{"compound": "Mg7 O8 Zn1", "space_group": "Cm, No. 8", "system": "V_Mg⁰ center (site 6 of 7), simulation box of 32 atoms", "method": "hybrid DFT (HSE06)", "average outward displacement of the defect's nearest neighbors [Å]": 0.323, "largest displacement of a host atom [Å]": 0.354}
{"compound": "As1 Ba1 Sb1 Zn2", "space_group": "P4/nmm, No. 129", "system": "(100) face, 4.8 Å thick", "method": "optB88-vdW", "remark": "doubtful: it includes the strain energy of another functional's geometry", "surface energy γ [J m-2]": 0.56}